Simulation summary

Ni(111) with an adlayer of Zn atoms, simulation cell of 0.85 nm² in the surface plane
functional: harmonic free energies on rev-vdW-DF2
remark: not checked against measurements; rough, and ignores reactions; a lower bound, as no denser layer was counted
equilibrium coverage (200 °C, under 10 Pa of Zn): 18.9 per nm²
equilibrium coverage (300 °C, under 10 Pa of Zn): 18.9 per nm²

amorphous phase of In-Ga-Zn-O with 5:1:3 cation stoichiometry, H atom (of a hydroxyl; nearest O at 1.015 and 1.51 Å; its O has Zn at 2.06 Å (which has 5 O), In at 2.17 Å (6 O), In at 2.39 Å (5 O)) at interstitial H (charge -1; as a hydroxyl; nearest metals Zn at 2.4 Å, In at 2.6 Å, In at 2.7 Å, In at 2.7 Å and In at 2.8 Å)
functional: LAK on r2SCAN geometries
remark: such values missed their lab check, which had only other elements; a learned potential made the glass; it may ionize in a larger cell; metals trap two of the electrons, and in HSE06 such forms are almost never as stable as charge +1
quadrupole coupling C_Q of ²H: 0.150 MHz
field-gradient asymmetry η: 0.02

amorphous AlOF, reaction Al(NMe2)2* + F* + Ga(NMe2)3(g) → Al(NMe2)3* + GaF(NMe2)2(g) at a top Al atom (originally bonded to 4 F and 2 O), in a rebuilt form of the surface, 1.39 nm² cell
functional: RPBE//r2SCAN+rVV10
remark: not checked against measurements; a state may be metastable; one site of one small amorphous model
reaction energy of the ligand's uptake: 3.28 eV

bixbyite In2O3 (space group Ia-3), V_{In} center, In site with 6 O ligands, mean bond length 2.19 Å, net spin moment 3 μB when the charge is +2 and 2 μB when it is +1
functional: HISS
remark: the same atoms are lower as another defect; the spin is unsure; such values missed their lab check
vertical emission energy if radiative (electron capture at charge +2): 1.18 eV

MoOF on Mo(321)
functional: rev-vdW-DF2
zero-point energy change on adsorption: 0.04 eV
net Bader charge on the adsorbate: -1.15 e
work function change on adsorption (one adsorbate per 1.11 nm²): 0.06 eV
highest harmonic wavenumber of the adsorbate: 537 cm-1

wurtzite-structure AlN containing 16.7 at.% calcium and 16.7 at.% zirconium relative to total cations, (0001) film, biaxial strain ε = 0%, one Al32Ca8Zr8N48 quasirandom cell, no domain walls
functional: r2SCAN+rVV10
remark: not checked against measurements
piezoelectric constant e33: 1.80 C/m²
piezoelectric constant e31: -0.75 C/m²
piezoelectric constant e15: -0.33 C/m²
piezoelectric constant e31,f of a clamped film: -1.70 C/m²

Ni4ScSn (space group F-43m), r2SCAN-optimized geometry
functional: HSE06 + Boltzmann transport with a constant mean free path
remark: the same calculation in r2SCAN missed its lab check
apparent carrier density from the size of the mean Hall coefficient at 295 K: 3.84 ×10²² cm⁻³
Hall mobility at 295 K per nm of mean free path: 1.12 cm²/(V s)

gas-phase reaction [WOF4]2 → 2 WOF4
functional: a collision-limit estimate on ωB97M-V//PBE0-D3(BJ)
remark: not checked against measurements; at the collision or kT/h limit
log10 of an upper bound on the high-pressure rate constant in s⁻¹ (400 °C): 13.1

InGaZnO4 with an amorphous structure, In atom (neighbours O at 2.10, 2.12, 2.12, 2.17 and 2.18 Å; nearest metal Ga at 3.26 Å; 2.5 Å from the defect) at interstitial H (charge +1; as a hydroxyl; nearest metals Ga at 2.4 Å, Ga at 2.5 Å, In at 2.5 Å, In at 2.6 Å and Zn at 3.3 Å)
functional: HSE06 ΔSCF on r2SCAN geometries
remark: not checked against measurements; a learned potential made the glass; without the cell's charged background, about 0.2 eV higher per unit of positive charge
core-level In 3d binding-energy shift (relative to its element's mean in the defect-free film): 0.17 eV

the gas-phase reaction Al(C2H5)2Cl → Al(C2H5)2 + Cl
functional: r2SCAN+rVV10//PBE0-D3(BJ)
remark: not checked against measurements
reaction enthalpy at 298 K: 505.8 kJ/mol

polar orthorhombic (Pca21) Hf0.5Zr0.5O2 with uncompensated vacancies on 3.12% of the O sites, (001) film at +2% biaxial strain, one quasi-random Hf16Zr16O62 cell
functional: LDA
remark: not checked against measurements
calculated band gap (counting any defect levels): 1.33 eV

a Si dangling bond (backed by two Si and one O) with P in place of the Si near the interface of HfO2/SiO2 on Si(001), 0.6 Å into the Si from interface 1, the upper (001) face of Si against SiO2
functional: HISS
remark: one site in one model; one charge is only metastable; the same calculation in HSE06 missed its lab check
transition level above valence band of Si (+1/0): -0.24 eV

amorphous In-Ga-Zn oxide (In:Ga:Zn = 10:1:1), O atom (bonded to 4 In at 2.12 to 2.43 Å), defect-free, quenched sample 1
functional: r2SCAN with semicore states
remark: such values missed their lab check; a learned potential made the glass
quadrupole coupling C_Q of ¹⁷O: 2.06 MHz

amorphous In-Ga-Zn oxide (In:Ga:Zn = 4:2:3), O atom (bonded to 2 In and 2 Zn; 2.95 Å from the defect) at an O vacancy holding one H (charge +1; as H on metal; the missing O was bonded to 2 In and 2 Ga; nearest metals Ga at 1.8 Å, Ga at 2.1 Å, In at 2.5 Å, In at 2.5 Å and Zn at 3.2 Å)
functional: HSE06 on r2SCAN geometries
remark: such values missed their lab check; a learned potential made the glass
quadrupole coupling C_Q of ¹⁷O: -2.17 MHz

cleavage of hydrogen from surface-bound CNH, with CN and H both staying adsorbed, on tetragonal WSi2(112) terminated by silicon
functional: harmonic transition-state theory on rev-vdW-DF2
remark: this method missed its lab check on barriers
log10 of the backward rate constant in s⁻¹ (300 °C, per site at unit coverages): 1.1

Si(111), with one H on each top Si atom, etch step (*Si)3Si• + F2(g) → (*Si)3SiF + F(g) (the dangling bond taking F from F2), 1.15 nm² cell
functional: r2SCAN+rVV10
remark: its k-points omit Γ, so the gap may be too wide
highest occupied level of the slab (before the step, relative to vacuum): -5.06 eV
lowest unoccupied level of the slab (before the step, relative to vacuum): -3.96 eV

the gas-phase protolysis WH2Cp2 + CH3OH → WH(CH3O)Cp2 + H2
functional: ωB97X-D3(BJ)
W-H distance (reacting bond in the first reactant): 1.70 Å
W-H Mayer bond order (reacting bond in the first reactant): 0.90
Hirshfeld charge on the W in the first reactant: 0.17 e
H-O distance (reacting bond in the second reactant): 0.96 Å
H-O Mayer bond order (reacting bond in the second reactant): 0.98

α-cristobalite SiO2(101) with 4.9 single silanols per nm², reaction O-SiH2(NEt2)* + H → O-SiH2(NEtCHMe)* + H2 (hydrogen abstraction by a radical; following O-H* + SiH2(NEt2)2 → O-SiH2(NEt2)* + HNEt2; the grafted Si is bonded to one O of the surface), 1.63 nm² cell
functional: HSE06-D3(BJ)//r2SCAN+rVV10 with a CCSD(T) cluster correction
remark: not checked against measurements
reaction energy (from the separated reactants to the separated products): -0.37 eV
reaction energy (from the separated reactants to the adsorbed products, before desorption): -0.41 eV
desorption energy of the gaseous product: 0.04 eV

extra hydrogen atom in an interstitial position near the boundary between HfO2 (amorphous) and WSe2 (monolayer), 0.4 Å into the monolayer WSe2 from interface 1, bonded to 1 O at charge +1, bonded to 1 Hf at charge -1
functional: HSE06+D3(BJ)
remark: one site in one model; one charge is only metastable; its depth differs with its charge; this method missed its lab check
transition level above valence band of monolayer WSe2 (+1/0): 2.78 eV
transition level below conduction band of monolayer WSe2 (+1/0): -1.03 eV
transition level above valence band of amorphous HfO2 (+1/0): 5.15 eV
transition level below conduction band of amorphous HfO2 (+1/0): 0.41 eV
transition level above valence band of monolayer WSe2 (0/-1): -0.14 eV
transition level below conduction band of monolayer WSe2 (0/-1): 1.89 eV

MnP-type NiSi (space group Pnma), J ⟂ [100] within the (011) surface plane, single crystal, Fuchs-Sondheimer-type diffuse surfaces with p = 0
functional: r2SCAN + a Boltzmann size-effect model
remark: not checked against measurements; its bulk resistivity comes from a calculation that missed its lab check
thin-film resistivity at 295 K (5 nm thick): 26.0 μΩ cm
thin-film resistivity at 295 K (10 nm thick): 18.0 μΩ cm
thin-film resistivity at 295 K (20 nm thick): 13.6 μΩ cm

diamond-cubic Ge (space group Fd-3m), Pt on Ge's site, at the measured lattice, charge -2, atom: Ge with 1 Pt at 2.36 Å and 3 Ge at 2.42 to 2.49 Å, 2.4 Å from the defect
functional: HSE06 ΔSCF on r2SCAN geometries
remark: such values missed their lab check; one k-point can split like atoms by about 0.3 eV
core-level Ge 2p binding-energy shift (relative to the perfect crystal): -0.68 eV

aqueous Si(OSiH3)2(OH)-OH + HF reaction (Si–O cleavage, SiO2 cluster model), 3 added explicit waters, c(etchant) = 1 mol/L, along the associative path
functional: PBE0-D3(BJ)/SMD//B3LYP-D4
remark: this method missed its lab check
Gibbs energy barrier at 25 °C (largest rise from the reactants or any minimum reached first): 57.4 kJ/mol
log10 of the Eyring rate per bond in s⁻¹ (25 °C, 1 mol/L of etchant): 2.7

wurtzite AlN:Ca (18.8% of cation sites) with compensating N vacancies (6.25% of N sites), σ = 0, single SQS configuration, Al39Ca9N45
functional: HSE06
static permittivity perpendicular to c (at fixed strain): 9.10
static permittivity along c (at fixed strain): 13.83

Ir(111) surface carrying 7.9 adsorbed hydrogen atoms per nm², with no termination before adsorption, lateral cell area of 0.76 nm²
functional: RPBE//r2SCAN+rVV10
remark: r2SCAN+rVV10 missed its lab check on level shifts
work function: 5.25 eV
change in work function from the unmodified surface: -0.11 eV